DFT results

r2SCAN meta-GGA predicts that Sr5(O2)(PO4)3 (P6_3/m) has a bulk modulus under hydrostatic loading of 82.0 GPa.

r2SCAN meta-GGA gives NiIr2Pt (P4mm) a bulk modulus under hydrostatic loading of 275 GPa.

r2SCAN meta-GGA predicts that Hf3IrAl3Ge2 (P-62m) has a bulk modulus under hydrostatic loading of 141 GPa.

r2SCAN meta-GGA gives La2Rh4ZnSb3 (P-4m2) a bulk modulus under hydrostatic loading of 120 GPa.

r2SCAN meta-GGA predicts that black sodalite (Na4Al3Si3O12) has a bulk modulus under hydrostatic loading of 30.3 GPa.

r2SCAN meta-GGA predicts that dithorium oxide phosphate (Th2O(PO4)2) (Cmce) has a bulk modulus under hydrostatic loading of 131 GPa.

r2SCAN meta-GGA predicts that Ti12NiZn3 (P4/mmm) has a bulk modulus under hydrostatic loading of 111 GPa.

r2SCAN meta-GGA gives YCrO4F (C2/m) a bulk modulus under hydrostatic loading of 76.4 GPa.

r²SCAN+rVV10 gives ZnIr2Te4 (Fd-3m) a bulk modulus under hydrostatic loading of 86.1 GPa.

r2SCAN meta-GGA predicts that AgGe2BO6 (C2/c) has a bulk modulus under hydrostatic loading of 66.8 GPa.

r2SCAN meta-GGA gives silicon(IV) oxide (SiO2) (Cmcm) a bulk modulus under hydrostatic loading of 126 GPa. As measured, SiO2 (amorphous, fused quartz) has a bulk modulus of 36.5 GPa.

r2SCAN meta-GGA predicts that La4Ag3 (I4/mmm) has a bulk modulus under hydrostatic loading of 38.4 GPa.

r2SCAN meta-GGA predicts that LiDyO2 (Pnma) has a bulk modulus under hydrostatic loading of 130 GPa.

r2SCAN meta-GGA gives LaCuOTe (P4/nmm) a bulk modulus under hydrostatic loading of 70.5 GPa.

r2SCAN meta-GGA gives zirconium pyroarsenate (ZrAs2O7) (C2/c) a bulk modulus under hydrostatic loading of 76.0 GPa.

r2SCAN meta-GGA gives AlNb3(PO4)6 (R3) a bulk modulus under hydrostatic loading of 81.5 GPa.